Computed values

- α-cristobalite SiO2(101) with 4.9 single silanols per nm², band of the Si-O stretch of OH bonded to Al and Si (one mode per cell) at the reacting site after the step Al-O-H* + HfCl4 → Al-O-HfCl3* + HCl (earlier: AlMe3 monomer binds at O-H and loses Me as CH4, then H2O replaces the grafted group's Me with OH, releasing CH4 (twice)), 1.6 nm² cell: r2SCAN+rVV10 (remark: not checked against measurements; the product may have lower forms) out-of-plane IR intensity per cell 49 km/mol